{"formula": "Fe3Ni", "sg": "P63/mmc", "xc": "r2SCAN with spin-orbit coupling, self-consistent", "self-consistent r2SCAN magnetocrystalline anisotropy constant K [MJ/m³]": 0.21, "MAE per magnetic atom (r2SCAN, self-consistent) [meV]": 0.016}
{"formula": "Ta4Mn5CoAl2", "sg": "C2/m", "xc": "r2SCAN with spin-orbit coupling, self-consistent", "self-consistent r2SCAN magnetocrystalline anisotropy constant K [MJ/m³]": 3.72, "MAE per magnetic atom (r2SCAN, self-consistent) [meV]": 0.657}
{"formula": "Ba8Mn3Os4WO24", "sg": "R-3m", "xc": "r2SCAN with spin-orbit coupling, self-consistent", "self-consistent r2SCAN magnetocrystalline anisotropy constant K [MJ/m³]": 3.16, "MAE per magnetic atom (r2SCAN, self-consistent) [meV]": 1.529}
{"formula": "FeCr3TiTe6", "sg": "R3", "xc": "r2SCAN with spin-orbit coupling, self-consistent", "self-consistent r2SCAN magnetocrystalline anisotropy constant K [MJ/m³]": 0.45, "MAE per magnetic atom (r2SCAN, self-consistent) [meV]": 0.149}
{"formula": "YCo5", "sg": "Imma", "xc": "r2SCAN with spin-orbit coupling, self-consistent", "self-consistent r2SCAN magnetocrystalline anisotropy constant K [MJ/m³]": 3.12, "MAE per magnetic atom (r2SCAN, self-consistent) [meV]": 0.323}
{"formula": "Fe2AlGe", "sg": "Fm-3m", "xc": "the calculation of magnetocrystalline anisotropy (cubic symmetry alone, to second order)", "self-consistent r2SCAN magnetocrystalline anisotropy constant K [MJ/m³]": 0.00, "MAE per magnetic atom (r2SCAN, self-consistent) [meV]": 0.000}
{"formula": "Y2Fe3Ir", "sg": "R-3m", "xc": "r2SCAN with spin-orbit coupling, self-consistent", "self-consistent r2SCAN magnetocrystalline anisotropy constant K [MJ/m³]": -1.04, "MAE per magnetic atom (r2SCAN, self-consistent) [meV]": -0.222}
{"formula": "ThFe2Al3", "sg": "Cmmm", "xc": "r2SCAN with spin-orbit coupling, self-consistent", "self-consistent r2SCAN magnetocrystalline anisotropy constant K [MJ/m³]": 1.11, "MAE per magnetic atom (r2SCAN, self-consistent) [meV]": 0.354}